We ran r2SCAN with spin–orbit coupling on p-type conduction in Ba₂Bi₂O₂S₃ (C2/m, monoclinic) and found that its thermoelectric power at 300 K and a carrier density of 1e+18 cm⁻³ is 497 μV K⁻¹, its thermoelectric power at 300 K and a carrier density of 1e+19 cm⁻³ is 305 μV K⁻¹, its thermoelectric power at 300 K and a carrier density of 1e+20 cm⁻³ is 150 μV K⁻¹ and its thermoelectric power at 300 K and a carrier density of 1e+21 cm⁻³ is 51 μV K⁻¹.
We ran r2SCAN with spin–orbit coupling on p-type conduction in NdBi₂O₄I (P4/mmm, tetragonal) and found that its maximum power factor divided by relaxation time at 300 K is 17 ×10¹⁰ W/(m K² s), its maximum power factor divided by relaxation time at 600 K is 33 ×10¹⁰ W/(m K² s) and its maximum power factor divided by relaxation time at 900 K is 48 ×10¹⁰ W/(m K² s).
We ran r2SCAN with spin–orbit coupling on mobile electrons in ordered Sn₀.₅Ge₀.₅Te (Pm, monoclinic) (remark: The undoped crystal's own electrons and holes change the coefficient by 10 μV/K or more up to 10¹⁸ per cm³ at 300 K, up to 10¹⁹ at 600 K and up to 10²⁰ at 900 K, and the second set's often at heavier doping and lower temperature too. Those values, of which some even have their sign reversed, hang on the gap, and on giving electrons and holes the same relaxation time. r2SCAN usually makes a gap too narrow. HSE06 gives these bands a gap of 0.16 eV) and found that its thermoelectric power at 900 K and a carrier density of 1e+19 cm⁻³ is -47 μV K⁻¹, its thermoelectric power at 900 K and a carrier density of 1e+20 cm⁻³ is -238 μV K⁻¹ and its thermoelectric power at 900 K and a carrier density of 1e+21 cm⁻³ is -151 μV K⁻¹.
When mobile electrons in rhombohedral double perovskite Ba₂BiTaO₆ is calculated with HSE06 with spin–orbit coupling, the thermoelectric power at 300 K and a carrier density of 1e+18 cm⁻³ is -512 μV K⁻¹, the thermoelectric power at 300 K and a carrier density of 1e+19 cm⁻³ is -317 μV K⁻¹, the thermoelectric power at 300 K and a carrier density of 1e+20 cm⁻³ is -144 μV K⁻¹ and the thermoelectric power at 300 K and a carrier density of 1e+21 cm⁻³ is -50 μV K⁻¹.
We ran r²SCAN on indium aluminum phosphide (InAl₂P₃) (Cc, monoclinic) (T = 300 K) and found that its κ_L along a is 25 W/mK, its b-axis lattice thermal conductivity is 22 W/mK and its lattice thermal conductivity along the c axis is 26 W/mK.
We ran r²SCAN on Y5Ge3 (P63/mcm) (at 600 K) (remark: metallic, and in good metals electrons carry most of the heat; by r2SCAN, their part is 5.9 W/(m K) at 300 K; the lattice part leaves out scattering by electrons, so may be too high) and found that its κ_L along a is 1.9 W/mK, its b-axis lattice thermal conductivity is 1.9 W/mK and its lattice thermal conductivity along the c axis is 1.8 W/mK.
We ran r²SCAN on manganese platinum protactinium oxide (MnPtPaO₆) (C2/c, monoclinic) and found that its average second-order on-site IFC of Mn atoms is 224 N/m, its average second-order on-site IFC of Pt atoms is 591 N/m, its average second-order on-site IFC of Pa atoms is 419 N/m and its average second-order on-site IFC of O atoms is 196 N/m.
We ran HSE06 on cesium europium niobium bromide (Cs₂EuNb₆Br₁₈) (R3̄, rhombohedral) and found that its high-frequency dielectric constant ε_∞ is 4.79, its optical refractive index is 2.19, its refractive index anisotropy (Δn) is 0.018, its sub-gap reflectivity R is 0.139 and its α_el is 103 Å³ per formula unit.
When mobile electrons in intermetallic ScNbCo₂Bi₂ (Pmn2₁, orthorhombic) is calculated with r2SCAN with spin–orbit coupling (remark: The undoped crystal's own electrons and holes change the coefficient by 10 μV/K or more up to 10¹⁸ per cm³ at 600 K and up to 10¹⁹ at 900 K, and the second set's often at heavier doping and lower temperature too. Those values hang on the gap, and on giving electrons and holes the same relaxation time. HSE06 gives these bands a gap of 1.01 eV), the thermoelectric power at 600 K and a carrier density of 1e+18 cm⁻³ is -730 μV K⁻¹, the thermoelectric power at 600 K and a carrier density of 1e+19 cm⁻³ is -546 μV K⁻¹, the thermoelectric power at 600 K and a carrier density of 1e+20 cm⁻³ is -349 μV K⁻¹ and the thermoelectric power at 600 K and a carrier density of 1e+21 cm⁻³ is -162 μV K⁻¹.
We ran r²SCAN on ZrPO₄ (Cm, monoclinic) and found that its RMS atomic displacement (Zr, a axis, 298 K) is 0.060 Å, its root-mean-square displacement of zirconium atoms along b at 298 K is 0.063 Å, its square root of the c-axis mean-square displacement (MSD) of Zr at 298 K is 0.090 Å, its RMS atomic displacement (P, a axis, 298 K) is 0.067 Å, its root-mean-square displacement of phosphorus atoms along b at 298 K is 0.069 Å and its square root of the c-axis mean-square displacement (MSD) of P at 298 K is 0.082 Å.
When Cu₂CdSiS₄ (I4̄2m, tetragonal) is calculated with r²SCAN, the Fröhlich α (electrons) is 0.423, the polaron binding energy for electrons is 14 meV, the electron effective mass including polaronic renormalisation is 0.23 m_0, the Fröhlich coupling constant α for holes is 0.890, the hole polaron binding energy is 29 meV and the hole polaron effective mass is 1.1 m_0.
When ordered Mg₀.₅Cd₀.₅O (Cm, monoclinic) is calculated with r2SCAN with spin–orbit coupling, the Seebeck coefficient along the maximum-conductivity direction at zero doping and T = 900 K is -438 μV K⁻¹, the intrinsic Seebeck coefficient along the second most conductive axis at 900 K is -811 μV K⁻¹ and the undoped Seebeck coefficient along the third-best conducting direction at 900 K is -820 μV K⁻¹.